Calculated properties

With HSE06, we obtain for ruthenium-site palladium in hexagonal B₃Ru₂ (space group P6₃/mmc) (6.25% Pd) (remark: doubtful: the cell isn't fully relaxed) a density of states within about 0.4 eV of the Fermi level of 0.147 states/eV per atom. Calculations on titanium-site molybdenum in B2 RuTi (1 in 16) with r2SCAN+D3(BJ) yield a density of states within about 0.4 eV of the Fermi level of 0.347 states/eV per atom.